Simulation summary

At the PBEsol+DMFT level, BaRh2In in R-3m shows a maximum long-time d-shell magnetic moment in the paramagnetic phase of 0.109 μB, a maximum short-time (τ = 0) d-shell moment of 1.134 μB and a mass enhancement factor of 1.208.
According to HISS, the (010) surface of CoPSe in Pca21 (11.1 Å film) (remark: doubtful: it includes the strain energy of another functional's geometry) has a γ_surf of 0.80 J/m².
At the rev-vdW-DF2 level, Hf3Mn3GaSb2 in No. 189 shows a magnetization M of 0.82 Bohr magnetons per atom.
According to GGA-PBEsol, the point defect Se_Cd in chalcopyrite CdSiP2 (1 in 10) has a ΔE_sub of 1.93 eV.
At the SevenNet-l3i5 (machine-learned potential) level, MgCo4Ge6(001) surface in No. 121 (8.6 Å film) shows a γ_surf of 0.88 J/m².
At the HSEsol level, a (010) film of Ga3PAs2 (about 10 Å thick ({10-10} on the underlying hexagonal axes), with Sb for the outermost As) shows an ionization energy of 4.32 eV.
At the DFT-LDA level, Ba3Sc2O7 in No. 139 shows an electronic density of states near the Fermi level (within about 0.4 eV) of 0.950 states/eV per atom.
At the r2SCAN+rVV10 level, Au substituting for Sn in 2H-SnS2 in P-3m1 (1 in 9) shows a unit cell dimension a of 3.668 Å, a lattice constant c of 5.861 Å, an avg. dopant–NN distance (6 neighbors) of 2.525 Å and a lattice volume change on a per-atom basis of -1.913 %.
At the r²SCAN level, the neutral point defect Vac_Zn (site 2 of 3) in La2CuZn4Al3 in No. 115 (30-atom cell) shows a mean outward relaxation of the nearest neighbours around the defect of -0.181 Å and a maximum host-atom displacement of 0.269 Å.
According to HSE, As substituting for Bi in Sr2Ca2SbBiO in I4mm (1 in 5) has a unit cell dimension a of 4.786 Å, a lattice constant c of 17.01 Å, an avg. dopant–NN distance (9 neighbors) of 3.293 Å and a lattice volume change on a per-atom basis of -1.536 %.
At the HSE level, VSiSb(100) surface in No. 129 (3.5 Å film) (remark: doubtful: it includes the strain energy of another functional's geometry) shows a γ_surf of 1.17 J/m².
At the HSE level, Cd4ZnSeTe4 in No. 8 shows a formation enthalpy of -0.63 eV/atom.
According to M08-SO, Pb6SSeTe4 in No. 1 has a calculated width of the largest electronic gap close to EF of 2.811 eV and a calculated gap between the highest occupied and lowest unoccupied levels of 2.811 eV.
According to SevenNet-0 (machine-learned potential), the neutral point defect Li_i in IrInO4 in No. 14 (24-atom cell, from the pure elements) has an E_form of -2.42 eV.
At the r²SCAN level, Y6Rh5Pd(010) surface in No. 65 (21.5 Å film) shows a vacuum work function of 3.51 eV.
At the HSE level, the (010) surface of La3NPBi in P21/m (8.6 Å film) shows an ionization energy of 3.16 eV.